First-principles data

| Formula | System | Functional | Remark | Result |
|---|---|---|---|---|
| amorphous ternary oxide containing indium and zinc in a mole ratio of 1 to 2 | O atom (of a hydroxyl; neighbours Zn at 2.05 Å (which has 5 O), In at 2.17 Å (6 O), Zn at 2.38 Å (5 O); H at 0.966 Å; 0.97 Å from the defect) at interstitial H (charge -1; as a hydroxyl; nearest metals Zn at 2.5 Å, In at 2.8 Å, Zn at 2.9 Å, Zn at 3.1 Å and In at 3.1 Å) | DFT-r2SCAN | such values missed their lab check; a learned potential made the glass; it may ionize in a larger cell; metals trap two of the electrons, and in HSE06 such forms are almost never as stable as charge +1 | ¹⁷O quadrupole coupling C_Q (eQV_zz/h) -7.20 MHz; EFG asymmetry parameter η 0.22 |
| amorphous In-Ga oxide (In:Ga = 3:1) | O atom (neighbours Ga at 1.90 Å (which has 5 O), In at 2.06 Å (5 O), In at 2.12 Å (6 O); 2.75 Å from the defect) at interstitial H (charge -1; as H on metal; nearest metals In at 1.8 Å, In at 2.0 Å, Ga at 2.9 Å, In at 3.1 Å and In at 3.3 Å) | LAK on r2SCAN geometries | such values missed their lab check; a learned potential made the glass; usually not the lowest form at this charge | ¹⁷O quadrupole coupling C_Q (eQV_zz/h) 3.91 MHz; EFG asymmetry parameter η 0.75 |
| amorphous ternary oxide containing indium and gallium in a mole ratio of 1 to 2 | O atom (bonded to 1 In and 2 Ga; 3.62 Å from the defect) at an O vacancy holding two H (charge +2; as one H on metal and a hydroxyl; the missing O was bonded to 1 In and 2 Ga; nearest metals Ga at 1.9 Å, In at 2.2 Å, Ga at 2.5 Å, Ga at 2.8 Å and Ga at 3.6 Å) | HSE06 on r2SCAN geometries | such values missed their lab check; a learned potential made the glass | ¹⁷O quadrupole coupling C_Q (eQV_zz/h) 4.89 MHz |
| amorphous phase of In-Ga-Zn-O with 1:4:1 cation stoichiometry | O atom (bonded to 3 Ga; 2.82 Å from the defect) at an O vacancy holding one H (charge +1; as H on metal; the missing O was bonded to 1 In and 2 Ga; nearest metals Ga at 2.0 Å, In at 2.1 Å, Ga at 2.2 Å, Ga at 3.1 Å and In at 3.6 Å) | LAK on r2SCAN geometries | such values missed their lab check; a learned potential made the glass | ¹⁷O quadrupole coupling C_Q (eQV_zz/h) 4.32 MHz |
| amorphous In-Ga-Zn oxide (In:Ga:Zn = 3:1:1) | O atom (bonded to 1 Ga and 3 Zn at 1.86 to 2.06 Å), defect-free, quenched sample 5 | DFT-r2SCAN | such values missed their lab check; a learned potential made the glass | ¹⁷O quadrupole coupling C_Q (eQV_zz/h) -2.94 MHz; EFG asymmetry parameter η 0.58 |
| amorphous phase of In-Ga-Zn-O with 4:1:1 cation stoichiometry | O atom (bonded to 2 In and 1 Ga; 2.98 Å from the defect) at an O vacancy holding two H (charge +2; as one H on metal and a hydroxyl; the missing O was bonded to 3 In and 1 Zn; nearest metals In at 2.1 Å, In at 2.3 Å, Zn at 2.3 Å, In at 2.6 Å and Ga at 3.3 Å) | HSE06 on r2SCAN geometries | such values missed their lab check; a learned potential made the glass | ¹⁷O quadrupole coupling C_Q (eQV_zz/h) 6.23 MHz |
| amorphous ternary oxide containing gallium and zinc in a mole ratio of 1 to 1 | O atom (bonded to 2 Ga and 1 Zn; 3.86 Å from the defect) at an O vacancy holding one H (charge -1; as H on metal; the missing O was bonded to 2 Ga and 1 Zn; nearest metals Zn at 1.7 Å, Ga at 1.9 Å, Zn at 2.5 Å, Zn at 3.0 Å and Ga at 3.1 Å) | HSE06 on r2SCAN geometries | such values missed their lab check; a learned potential made the glass; metals trap two of the electrons; includes a lasting rearrangement of the glass | ¹⁷O quadrupole coupling C_Q (eQV_zz/h) 6.27 MHz |
| amorphous phase of In-Ga-Zn-O with 3:1:2 cation stoichiometry | O atom (bonded to 1 In, 1 Ga and 2 Zn; 2.70 Å from the defect) at interstitial H (charge -1; as a hydroxyl; nearest metals Ga at 2.3 Å, Zn at 2.5 Å, In at 2.6 Å, In at 2.8 Å and Zn at 2.8 Å) | LAK on r2SCAN geometries | such values missed their lab check; a learned potential made the glass; it may ionize in a larger cell; metals trap two of the electrons, and in HSE06 such forms are almost never as stable as charge +1 | ¹⁷O quadrupole coupling C_Q (eQV_zz/h) -2.66 MHz |